Computed values

compound & system & method & max Hirshfeld ρ$_{spin}$ (one lone H on the central Al) & Hirshfeld spin population on the dimethyl ether ligand \\
\hline
gaseous AlH3(OMe2)⁺ & doublet, cation of: (dimethyl ether)trihydridoaluminium & ωB97X-D3(BJ) & 0.34 & 0.02 \\